Calculated properties

We ran r²SCAN+rVV10 on interstitial Cu in Cd2GeTe4 (I-4) (remark: may include the filling of a band) and found that its binding energy of one added Cu atom is -0.59 eV.
When interstitial Cu in Mg2Sn3Se6S2 (P213) is calculated with r²SCAN+rVV10 (remark: may include the filling of a band), the binding energy of one added Cu atom is 0.19 eV.
We ran SCAN on the Cu interstitial (Cu$_{i}$) in Na$_{2}$BiNbO$_{6}$ (R3) (remark: in a cell of 20 atoms) and found that its binding energy of one added Cu atom is 0.51 eV and its volume that one added Cu atom takes up is 19.5 Å³.
When the Cu interstitial (Cu$_{i}$) in PbCd$_{2}$O$_{4}$ (Pbam) is calculated with r2SCAN (remark: may include the filling of a band), the binding energy of one added Cu atom is -0.87 eV.
When the Cu interstitial (Cu$_{i}$) in Cr$_{2}$Zr$_{2}$TiO$_{12}$ (C2/c) is calculated with r2SCAN, the binding energy of one added Cu atom is -0.09 eV, the volume that one added Cu atom takes up is -14.3 Å³ and the change of the cell's net moment with one Cu atom added is 1 μB.
We ran r2SCAN on the Cu interstitial (Cu$_{i}$) in Li$_{2}$BiNbO$_{6}$ (R3) (remark: with one Li atom pushed out of its site) and found that its binding energy of one added Cu atom is -0.05 eV and its volume that one added Cu atom takes up is 16.9 Å³.
We ran r2SCAN on the Cu interstitial (Cu$_{i}$) in NbV$_{3}$O$_{10}$ (Pmn2$_{1}$) and found that its binding energy of one added Cu atom is 0.45 eV, its volume that one added Cu atom takes up is -7.5 Å³ and its change of the cell's net moment with one Cu atom added is 1 μB.
When the Cu interstitial (Cu$_{i}$) in Li$_{8}$PbHg$_{4}$Sn$_{3}$Te$_{16}$ (P$\bar{4}$) is calculated with r²SCAN+rVV10 (remark: with one Li atom pushed out of its site, may include the filling of a band), the binding energy of one added Cu atom is -0.43 eV.
When the Cu interstitial (Cu$_{i}$) in Mg$_{38}$HgS$_{39}$ (P4) is calculated with r2SCAN, the binding energy of one added Cu atom is 0.28 eV, the volume that one added Cu atom takes up is -10.1 Å³ and the change of the cell's net moment with one Cu atom added is 1 μB.
When the Cu interstitial (Cu$_{i}$) in Mg$_{3}$HgS$_{4}$ (P$\bar{4}$3m) is calculated with r2SCAN (remark: may include the filling of a band), the binding energy of one added Cu atom is -1.70 eV.
When interstitial Cu in Al2Cr3O12 (Pbcn) is calculated with r2SCAN, the binding energy of one added Cu atom is -0.11 eV, the volume that one added Cu atom takes up is -11.2 Å³ and the change of the cell's net moment with one Cu atom added is 1 μB.
We ran r2SCAN on interstitial Cu in Tl2Ge2O7 (C2/m) (remark: may include the filling of a band) and found that its binding energy of one added Cu atom is -0.77 eV.
When the Cu interstitial (Cu$_{i}$) in Ga$_{2}$Al$_{4}$CrV$_{4}$SiO$_{24}$ (P1) is calculated with r2SCAN, the binding energy of one added Cu atom is -0.31 eV, the volume that one added Cu atom takes up is -2.4 Å³ and the change of the cell's net moment with one Cu atom added is 1 μB.
We ran r²SCAN+rVV10 on the Cu interstitial (Cu$_{i}$) in LiInZr$_{2}$S$_{6}$ (I4$_{1}$/amd) (remark: may include the filling of a band) and found that its binding energy of one added Cu atom is 0.22 eV.
When the Cu interstitial (Cu$_{i}$) in Pb$_{3}$Ge$_{2}$O$_{10}$ (C2/m) is calculated with r2SCAN (remark: may include the filling of a band), the binding energy of one added Cu atom is -0.16 eV.
When the Cu interstitial (Cu$_{i}$) in MgHgS$_{2}$ (I$\bar{4}$2d) is calculated with r2SCAN (remark: may include the filling of a band), the binding energy of one added Cu atom is -1.54 eV.
When the Cu interstitial (Cu$_{i}$) in triclinic gadolinium disilicate is calculated with r2SCAN (remark: may include the filling of a band), the binding energy of one added Cu atom is -3.75 eV.
We ran r2SCAN on interstitial Cu in V4WMo3O22 (P1) and found that its binding energy of one added Cu atom is -0.04 eV, its volume that one added Cu atom takes up is 5.9 Å³ and its change of the cell's net moment with one Cu atom added is 1 μB.
When the Cu interstitial (Cu$_{i}$) in GaAl$_{2}$CrVSiO$_{12}$ (P$\bar{1}$) is calculated with r2SCAN (remark: may include the filling of a band), the binding energy of one added Cu atom is 0.12 eV.
We ran r2SCAN on the Cu interstitial (Cu$_{i}$) in Y$_{3}$NbO$_{7}$ (C222$_{1}$) and found that its binding energy of one added Cu atom is -3.35 eV, its volume that one added Cu atom takes up is 5.3 Å³ and its change of the cell's net moment with one Cu atom added is 1 μB.
We ran r2SCAN on the Cu interstitial (Cu$_{i}$) in Cr$_{2}$Zr$_{2}$GeO$_{12}$ (Pbcn) and found that its binding energy of one added Cu atom is -0.03 eV, its volume that one added Cu atom takes up is -4.5 Å³ and its change of the cell's net moment with one Cu atom added is 1 μB.
We ran r²SCAN+rVV10 on the Cu interstitial (Cu$_{i}$) in Mg$_{2}$Hf$_{3}$Se$_{8}$ (P2$_{1}$3) (remark: may include the filling of a band) and found that its binding energy of one added Cu atom is -0.69 eV.
When the Cu interstitial (Cu$_{i}$) in Cd$_{14}$SnSe$_{16}$ (Cm) is calculated with r²SCAN+rVV10 (remark: may include the filling of a band), the binding energy of one added Cu atom is 0.04 eV.
We ran r²SCAN+rVV10 on the Cu interstitial (Cu$_{i}$) in LiInHfZrS$_{6}$ (C2/c) (remark: may include the filling of a band) and found that its binding energy of one added Cu atom is 0.09 eV.
When interstitial Cu in Al2Cr2WO12 (P-1) is calculated with r2SCAN, the binding energy of one added Cu atom is -0.44 eV, the volume that one added Cu atom takes up is -7.8 Å³ and the change of the cell's net moment with one Cu atom added is 1 μB.